First-principles data

gaseous PbI4, name: lead tetraiodide / ωB97X-D3(BJ) / center-to-ligand Pb-I separation 2.679 Å / smallest angle between two Pb–I bonds at the same Pb atom 109 ° / maximum I-Pb-I angle 110 °